Computed values

- CaFeCuAs2 (P3m1): r2SCAN spontaneous volume magnetostriction ωs relative to the non-magnetic state 6.80 %, unit-cell deformation ΣM between spin-polarised and non-spin-polarised structures 1.31 %